Calculated properties

r²SCAN+rVV10 predicts that TaRuSe$_{4}$ (space group Pmn2$_{1}$) has an electrons per atom (filled shells, Ru 4d) of 6.9, a band centre from the Fermi level (filled shells, Ru 4d) of -2.94 eV, an electrons per atom (filled shells, Ta 5d) of 3.8, an electrons per atom (filled shells, Se 4p) of 4.3 and a band centre from the Fermi level (filled shells, Se 4p) of -3.32 eV.

r²SCAN+rVV10 gives Gd2Ag2TeSe3 (space group Cm) a mean electron effective mass of 0.45 electron masses.

r2SCAN predicts that HfRhGa$_{5}$ (space group P4/mmm) has an electrons per atom (filled shells, Hf 5d) of 3.3, a band centre from the Fermi level (filled shells, Hf 5d) of -3.21 eV, an electrons per atom (filled shells, Rh 4d) of 8.4, a band centre from the Fermi level (filled shells, Rh 4d) of -3.45 eV, an electrons per atom (filled shells, Ga 4s) of 1.0 and a band centre from the Fermi level (filled shells, Ga 4s) of -7.20 eV.

r2SCAN gives Nb$_{6}$WIn (space group Pm-3) an electrons per atom (filled shells, Nb 4d) of 4.3, a band centre from the Fermi level (filled shells, Nb 4d) of -1.83 eV, an electrons per atom (filled shells, W 5d) of 4.8, a band centre from the Fermi level (filled shells, W 5d) of -1.93 eV, an electrons per atom (filled shells, In 5s) of 1.0 and a band centre from the Fermi level (filled shells, In 5s) of -6.58 eV.

r2SCAN predicts that type-II clathrate silicon has an energy above hull of 82 meV/atom, a cohesive energy of 4.59 eV/atom and a density of 2.00 g/cm³. In the lab, Si (cubic, Fd-3m) shows a density of 2300 kg/m³. In the lab, Si (diamond, Fd-3m) shows a cohesive energy of 456 kJ/mol.

r2SCAN predicts that HoIr$_{3}$B$_{2}$ (space group P6/mmm) has a shear modulus of 136 GPa, a Young's modulus of 348 GPa, a Poisson ratio of 0.28, a density of 15.9 g/cm³, a hydrostatic bulk modulus of 267 GPa and a universal anisotropy index of 0.41.

r²SCAN+rVV10 gives Sr$_{3}$SnBi$_{4}$ (space group Pmn2$_{1}$) a states at Fermi level with spin-orbit coupling of 0.52 per eV per atom.

r²SCAN+U gives Rb$_{2}$KWF$_{6}$ (space group Fm-3m) a magnetisation of 0.19 T.